formula, system, theory, remark, molecular adsorption energy (negative if bound) [eV]
a-SiO2 with a surface OH coverage of 4.1 per nm², "trimethylindium adsorbed on a full inhibitor layer of (dimethylamino)trimethylsilane (bound by SiMe3(NMe2) + H* → SiC3H9* + C2H7N; 2.8 per nm²), less one molecule per cell,, cell footprint 1.45 nm²", rev-vdW-DF2//r²SCAN+rVV10, not checked against measurements; one patch of a glass that a learned potential made; the slab has a lower form, -0.54
amorphous Si3N4 with 4.3 NH2 and 4.3 NH per nm², "bis(ethylcyclopentadienyl)ruthenium adsorbed on a full inhibitor layer of butyltrihydroxysilane (bound by Si(nBu)(OH)3 + NH2* → SiC4H11O3* + NH3; 3.4 per nm²), 1.16 nm² cell", HSE06-D3(BJ)//r²SCAN+rVV10, not checked against measurements; one patch of a glass that a learned potential made; the slab has a lower form, -0.92
clean (0001) facet of Ru, "MoCl5 adsorbed on a full inhibitor layer of trimethoxy(propyl)silane (bound by Si(nPr)(OMe)3 → SiC6H15O3* + ½ H2; 1.9 per nm²), less one molecule per cell,, cell footprint 1.57 nm²", rev-vdW-DF2//r²SCAN+rVV10, not checked against measurements, -5.45
clean (110) facet of W, "bis(ethylcyclopentadienyl)ruthenium adsorbed on a full inhibitor layer of trimethoxy(propyl)silane (bound by Si(nPr)(OMe)3 → SiC5H13O2* + CH2O* + ½ H2; 2.0 per nm²), cell footprint 1.48 nm²", optB88-vdW//r²SCAN+rVV10, not checked against measurements, -1.30